Formula; Symmetry; Method; B0 [GPa]
Na2LiSbO4; P-6m2; SevenNet-0 (machine-learned potential); 54